Compound; Symmetry; Case; Method; Remark; Surface energy [J/m2]; experimental value
Pt; Fm-3m; (111) surface, 6.9 Å film; MEAM (force field); -; 1.71; Pt (Fm-3m): mean surface energy = 2.28 J/m² (polycrystal)
AuCoSi2; Pmn2_1; (100) surface, 7.0 Å thick layer; vdW-DF-cx; doubtful: it includes the strain energy of another functional's geometry; 1.80; -
anatase HfO2; I41/amd; (001) surface, 10.6 Å film; PBE; -; 1.24; -
Al5P2As3; I-4m2; (100) surface, 4.0 Å film; WC; doubtful: it includes the strain energy of another functional's geometry; 0.76; -
MoN2Zr; P-6m2; (11-20) surface, 6.0 Å thick layer; PBEsol; -; 1.95; -
white tin (tin); -; (110) surface, 10.5 Å thick layer; LDA (VWN); doubtful: it includes the strain energy of another functional's geometry; 0.69; Sn (I41/amd): mean surface energy = 0.68 J/m² (solid at melting point)
Fe2LaSi2; I4/mmm; (100) surface, 6.1 Å thick layer; SevenNet-0 (machine-learned potential); -; 1.53; -
Co2MnPd; P4mm; (110) surface, 3.9 Å thick layer; PET-OMat-S (machine-learned potential); -; 1.92; -
Al2GaInN4; P3m1; (11-20) surface, 4.9 Å thick layer; AM05; doubtful: it includes the strain energy of another functional's geometry; 1.83; -
BaThTe4; C2/m; (110) surface, 11.4 Å film; MACE-MPA-0 (machine-learned potential); -; 0.43; -
NbRu2Ti; P4/mmm; (110) surface, 6.5 Å thick layer; PBE; doubtful: it includes the strain energy of another functional's geometry; 2.35; -
TiV2W; Fm-3m; (110) surface, 4.3 Å thick layer; WC; doubtful: it includes the strain energy of another functional's geometry; 2.56; -
CHf4N; Cmmm; (100) surface, 3.8 Å thick layer; PBEsol; -; 2.57; -
lead telluride; P6_3/mmc; (010) surface, 7.7 Å thick layer; r2SCAN; -; 0.26; -
VNbO4; Imm2; (100) surface, 7.9 Å film; PBEsol; -; 0.57; -
C2SiTa; R3m; (11-20) surface, 4.8 Å thick layer; r2SCAN; doubtful: it includes the strain energy of another functional's geometry; 2.04; -
rock-salt cesium chloride; -; (001) surface, 6.9 Å thick layer; r2SCAN+D3(BJ); doubtful: it includes the strain energy of another functional's geometry; 0.15; -
GaAl2PAs2; I-4m2; (100) surface, 8.0 Å film; MACE-MPA-0 (machine-learned potential); -; 0.64; -
Ta2O5; Cmmm; (010) surface, 13.0 Å film; SevenNet-0 (machine-learned potential); -; 0.61; -
LiTiO2; I41/amd; (001) surface, 6.3 Å film; r2SCAN+rVV10; doubtful: it includes the strain energy of another functional's geometry; 1.20; -
GeO4Ti; Cmmm; (100) surface, 6.4 Å thick layer; PBEsol; -; 0.47; -
NiPt; P-6m2; (11-20) surface, 8.0 Å thick layer; PET-OMat-S (machine-learned potential); -; 2.22; -
HfGeO4; I41/a; (001) surface, 5.3 Å film; PBE; -; 0.89; -
Fe2O3; R-3c; (10-11) surface, 7.8 Å film; vdW-DF-C09; doubtful: it includes the strain energy of another functional's geometry; 2.08; Fe2O3 (haematite, R-3c): mean surface energy = 1.357 J/m² (surface free energy in vacuo)
SSeZn2; R3m; (11-20) surface, 3.9 Å thick layer; CHGNet 0.3.0 (machine-learned potential); -; 0.25; -
FeB-type hafnium monosilicide; -; (100) surface, 6.9 Å thick layer; PBEsol; doubtful: it includes the strain energy of another functional's geometry; 2.71; -
Al4As2GaP3; Imm2; (100) surface, 7.9 Å thick layer; PBE; -; 0.77; -
low quartz (silica); -; (0001) surface, 9.1 Å thick layer; r2SCAN; -; 2.57; SiO2 (quartz, P3121): mean surface energy = 0.78 J/m² (powder)
ZrO2; P42/nmc; (100) surface, 7.2 Å film; PBEsol; doubtful: it includes the strain energy of another functional's geometry; 1.06; ZrO2 (tetragonal, P42/nmc): mean surface energy = 0.9 J/m² (nanostructure, surface enthalpy, nanocrystalline samples, area from XRD crystallite size, oxide melt solution calorimetry)
Sb2Te3; Immm; (010) surface, 6.3 Å film; PET-MAD-S 1.6 (machine-learned potential); -; 0.19; -
fcc palladium; -; (111) surface, 4.5 Å thick layer; LDA (VWN); doubtful: it includes the strain energy of another functional's geometry; 1.91; Pd (fcc, Fm-3m): mean surface energy = 2.1 J/m²
MoPt2-type Pt2V; Immm; (110) surface, 8.9 Å thick layer; MEAM (force field); -; 2.27; -